First-principles data

DFT-r2SCAN predicts that triclinic AlGa$_3$Bi$_4$S$_8$ (space group P$\bar{1}$) (remark: doubtful: it includes the strain energy of another functional's geometry) has a ΔE$_{mix}$ vs. C2/c AlBiS$_2$ and C2/c GaBiS$_2$ of 1.478 meV atom⁻¹.